Computed values

Crystal, System, Functional, Remark, Isotropic hyperfine constant a_iso of palladium-105 [MHz], Pd-105 anisotropic hf coupling b (A_parallel = a_iso + 2b) [MHz]
ZnO, "substitutional palladium impurity at the zinc site (PdZn), charge -1, spin 1/2, about Cs symmetry, nucleus: Pd with 3 O at 2.10 to 2.31 Å, part of the defect and with the most spin", r²SCAN on HSE06 geometries, "transition-metal guests' couplings missed their lab check; the orbital term is left out, and may be large", -10.7, 33.7